ScPdAu4 (space group C2/m), (010) surface, 12.9 Å film by v2-sregTM -> near-Fermi-level density of states (DOS, window half-width ≈ 0.2 eV) 0.450 states/eV per atom
CuW4Ta5 (110) (space group P4/mmm, tetragonal), 9.1 Å thick film by r²SCAN -> near-Fermi-level density of states (DOS, window half-width ≈ 0.2 eV) 0.813 states/eV per atom
InAlBSb3 (space group Cm) by PBEsol -> near-Fermi-level density of states (DOS, window half-width ≈ 0.2 eV) 0.046 states/eV per atom
AlPdMg4 (100) (space group I422, tetragonal), 16.8 Å thick film by r²SCAN -> near-Fermi-level density of states (DOS, window half-width ≈ 0.2 eV) 0.423 states/eV per atom
Al6Cu3Co (11-20) (space group P3m1, trigonal), 8.1 Å thick film by HSE06 -> near-Fermi-level density of states (DOS, window half-width ≈ 0.2 eV) 0.227 states/eV per atom
Hf4TiN5 (space group I4/m), (100) surface, 10.6 Å film by PBEsol -> near-Fermi-level density of states (DOS, window half-width ≈ 0.2 eV) 0.373 states/eV per atom
GaCo3, (100) surface slab, thickness ≈ 7 Å, Al substituted for the outermost Ga by HSE06 -> near-Fermi-level density of states (DOS, window half-width ≈ 0.2 eV) 0.251 states/eV per atom, spin polarisation near the Fermi level -8.85 %, largest local spin magnetic moment μ_spin 1.901 μB
BiAuPtBaSb (space group P2_1/m, monoclinic) by r2SCAN+SOC -> near-Fermi-level density of states (DOS, window half-width ≈ 0.2 eV) 0.324 states/eV per atom
Zn4Mg5 (100) (space group I4/mmm, tetragonal), 13.1 Å thick film by PBEsol -> near-Fermi-level density of states (DOS, window half-width ≈ 0.2 eV) 0.412 states/eV per atom
Pu (space group Fddd, orthorhombic) by r²SCAN -> near-Fermi-level density of states (DOS, window half-width ≈ 0.2 eV) 1.971 states/eV per atom, ⟨vF⟩ 2.576 10⁵ m/s
AgCu3 (space group P4/nmm), (100) surface, 8.2 Å film by r²SCAN -> near-Fermi-level density of states (DOS, window half-width ≈ 0.2 eV) 0.317 states/eV per atom
MgIr2Sn2, (10-10) film, about 12 Å thick (on the ordered crystal's own axes), with Ru for the outermost Ir by r²SCAN -> near-Fermi-level density of states (DOS, window half-width ≈ 0.2 eV) 0.519 states/eV per atom
Zr6C3O2 (110) (space group C2/m, monoclinic), 9.4 Å thick film by LDA -> near-Fermi-level density of states (DOS, window half-width ≈ 0.2 eV) 0.569 states/eV per atom
Ta2BP (space group P6_3/mmc, hexagonal) by r²SCAN -> near-Fermi-level density of states (DOS, window half-width ≈ 0.2 eV) 0.204 states/eV per atom
Ga2Pd2PtRh (110) (space group Pmc2_1, orthorhombic), 3.6 Å thick film by r2SCAN+SOC -> near-Fermi-level density of states (DOS, window half-width ≈ 0.2 eV) 0.766 states/eV per atom
SnTaTi, (001) surface slab, thickness ≈ 7 Å, Al substituted for the outermost Sn by HISS -> near-Fermi-level density of states (DOS, window half-width ≈ 0.2 eV) 1.043 states/eV per atom
Ni3Rh (111) (space group Pm-3m, cubic), 4.1 Å thick film by r2SCAN+rVV10 -> near-Fermi-level density of states (DOS, window half-width ≈ 0.2 eV) 1.041 states/eV per atom, spin polarisation near the Fermi level -71.33 %, largest local spin magnetic moment μ_spin 0.975 μB, M_orb for the most magnetic atomic species 0.085 μB
SrNi2P2 (space group I4/mmm) by r²SCAN -> near-Fermi-level density of states (DOS, window half-width ≈ 0.2 eV) 0.595 states/eV per atom
Zn3Cu2Au4, (001) surface slab, ≈12-Å-thick layer with the outermost Au substituted by Pd, indices in the ordered crystal's lattice basis by BEEF-vdW (remark: doubtful) -> near-Fermi-level density of states (DOS, window half-width ≈ 0.2 eV) 0.310 states/eV per atom
NbW2Mo (space group Fm-3m), (110) surface, 6.7 Å film by SOGGA -> near-Fermi-level density of states (DOS, window half-width ≈ 0.2 eV) 1.108 states/eV per atom
Cu2RuSc8 (110) (space group C2/m, monoclinic), 8.9 Å thick film by r²SCAN -> near-Fermi-level density of states (DOS, window half-width ≈ 0.2 eV) 1.064 states/eV per atom
PtTa (101) (space group P4/mmm, tetragonal), 4.6 Å thick film by PBEsol (remark: doubtful) -> near-Fermi-level density of states (DOS, window half-width ≈ 0.2 eV) 0.989 states/eV per atom
Pt5Cr (010) (space group Cmmm, orthorhombic), 17.5 Å thick film by HISS -> near-Fermi-level density of states (DOS, window half-width ≈ 0.2 eV) 0.433 states/eV per atom, spin polarisation near the Fermi level 11.20 %, largest local spin magnetic moment μ_spin 3.433 μB
SrPd2P4 (space group I4/mmm) by PBEsol -> near-Fermi-level density of states (DOS, window half-width ≈ 0.2 eV) 0.179 states/eV per atom, shear modulus (VRH average) 35.50 GPa, polycrystalline Young's modulus (Hill) 95.75 GPa, elastic modulus C11 189.3 GPa, elastic modulus C12 51.77 GPa, elastic modulus C13 78.14 GPa